First-principles data

With r2SCAN, we obtain for MgAgZn3 (P21/m) an imaginary part of the dielectric constant due to interband transitions at 0.5 eV of 108, an imaginary part of the dielectric constant due to interband transitions at 0.75 eV of 70, an imaginary part of the dielectric constant due to interband transitions at 1 eV of 47, an imaginary part of the dielectric constant due to interband transitions at 1.25 eV of 42, an imaginary part of the dielectric constant due to interband transitions at 1.5 eV of 33 and an imaginary part of the dielectric constant due to interband transitions at 2 eV of 24. Calculations on Zn2AgPt (P4/mmm, #123) with r2SCAN yield an imaginary part of the dielectric constant due to interband transitions at 0.5 eV of 52, an imaginary part of the dielectric constant due to interband transitions at 0.75 eV of 27, an imaginary part of the dielectric constant due to interband transitions at 1 eV of 20, an imaginary part of the dielectric constant due to interband transitions at 1.25 eV of 16, an imaginary part of the dielectric constant due to interband transitions at 1.5 eV of 13 and an imaginary part of the dielectric constant due to interband transitions at 2 eV of 8.7. With r2SCAN, we obtain for Zn3RuCa2 (R-3m, #166) an imaginary part of the dielectric constant due to interband transitions at 0.5 eV of 45, an imaginary part of the dielectric constant due to interband transitions at 0.75 eV of 34, an imaginary part of the dielectric constant due to interband transitions at 1 eV of 37, an imaginary part of the dielectric constant due to interband transitions at 1.25 eV of 29, an imaginary part of the dielectric constant due to interband transitions at 1.5 eV of 27 and an imaginary part of the dielectric constant due to interband transitions at 2 eV of 20. With r2SCAN, we obtain for PdRh2Mg8 (C2/m, #12) an imaginary part of the dielectric constant due to interband transitions at 0.5 eV of 59, an imaginary part of the dielectric constant due to interband transitions at 0.75 eV of 57, an imaginary part of the dielectric constant due to interband transitions at 1 eV of 33, an imaginary part of the dielectric constant due to interband transitions at 1.25 eV of 22, an imaginary part of the dielectric constant due to interband transitions at 1.5 eV of 16 and an imaginary part of the dielectric constant due to interband transitions at 2 eV of 13. With r2SCAN, we obtain for Hf4GaAsN2 (P-6m2) an imaginary part of the dielectric constant due to interband transitions at 3 eV of 14 and an imaginary part of the dielectric constant due to interband transitions at 5 eV of 6.3. Calculations on Ru2BaP2 (I4/mmm, #139) with r2SCAN yield an imaginary part of the dielectric constant due to interband transitions at 0.5 eV of 5.2, an imaginary part of the dielectric constant due to interband transitions at 0.75 eV of 8.1, an imaginary part of the dielectric constant due to interband transitions at 1 eV of 13, an imaginary part of the dielectric constant due to interband transitions at 1.25 eV of 14, an imaginary part of the dielectric constant due to interband transitions at 1.5 eV of 17 and an imaginary part of the dielectric constant due to interband transitions at 2 eV of 14. Calculations on Zn2Ni3Sc2 (R-3m, #166) with r2SCAN yield an imaginary part of the dielectric constant due to interband transitions at 3 eV of 11 and an imaginary part of the dielectric constant due to interband transitions at 5 eV of 9.8. Calculations on NiZrSc4 (P4/mmm, #123) with r2SCAN yield an imaginary part of the dielectric constant due to interband transitions at 0.5 eV of 67, an imaginary part of the dielectric constant due to interband transitions at 0.75 eV of 51, an imaginary part of the dielectric constant due to interband transitions at 1 eV of 37, an imaginary part of the dielectric constant due to interband transitions at 1.25 eV of 23, an imaginary part of the dielectric constant due to interband transitions at 1.5 eV of 17 and an imaginary part of the dielectric constant due to interband transitions at 2 eV of 11. Calculations on Fe2Lu (P6_3/mmc, #194) with r2SCAN yield an imaginary part of the dielectric constant due to interband transitions at 3 eV of 13 and an imaginary part of the dielectric constant due to interband transitions at 5 eV of 5.9. Calculations on AuAgYCa (F-43m, #216) with r2SCAN yield an imaginary part of the dielectric constant due to interband transitions at 0.5 eV of 75, an imaginary part of the dielectric constant due to interband transitions at 0.75 eV of 21, an imaginary part of the dielectric constant due to interband transitions at 1 eV of 8.8, an imaginary part of the dielectric constant due to interband transitions at 1.25 eV of 4.7, an imaginary part of the dielectric constant due to interband transitions at 1.5 eV of 3.9 and an imaginary part of the dielectric constant due to interband transitions at 2 eV of 3.6. Calculations on Sn2RhNiSr (P4/nmm, #129) with r2SCAN yield an imaginary part of the dielectric constant due to interband transitions at 3 eV of 7.4 and an imaginary part of the dielectric constant due to interband transitions at 5 eV of 5.9. Calculations on Sr4AsP2 (I-42d, #122) with r2SCAN+rVV10 yield an imaginary part of the dielectric constant due to interband transitions at 0.5 eV of 23, an imaginary part of the dielectric constant due to interband transitions at 0.75 eV of 9.6, an imaginary part of the dielectric constant due to interband transitions at 1 eV of 7.5, an imaginary part of the dielectric constant due to interband transitions at 1.25 eV of 2.9, an imaginary part of the dielectric constant due to interband transitions at 1.5 eV of 0.76 and an imaginary part of the dielectric constant due to interband transitions at 2 eV of 0.21. Calculations on Sn2Co3Y (P6/mmm, #191) with r2SCAN yield an imaginary part of the dielectric constant due to interband transitions at 3 eV of 10 and an imaginary part of the dielectric constant due to interband transitions at 5 eV of 8.5. Calculations on AgMg4Ba2Ge3 (P-4m2, #115) with r2SCAN yield an imaginary part of the dielectric constant due to interband transitions at 0.5 eV of 15, an imaginary part of the dielectric constant due to interband transitions at 0.75 eV of 12, an imaginary part of the dielectric constant due to interband transitions at 1 eV of 21, an imaginary part of the dielectric constant due to interband transitions at 1.25 eV of 22, an imaginary part of the dielectric constant due to interband transitions at 1.5 eV of 17 and an imaginary part of the dielectric constant due to interband transitions at 2 eV of 13. Calculations on Al4Pt2Ca (Pnma, #62) with r2SCAN yield an imaginary part of the dielectric constant due to interband transitions at 0.5 eV of 97, an imaginary part of the dielectric constant due to interband transitions at 0.75 eV of 70, an imaginary part of the dielectric constant due to interband transitions at 1 eV of 48, an imaginary part of the dielectric constant due to interband transitions at 1.25 eV of 35, an imaginary part of the dielectric constant due to interband transitions at 1.5 eV of 24 and an imaginary part of the dielectric constant due to interband transitions at 2 eV of 11. Calculations on VMnSi4 (C2/m) with r2SCAN yield an imaginary part of the dielectric constant due to interband transitions at 3 eV of 17 and an imaginary part of the dielectric constant due to interband transitions at 5 eV of 27.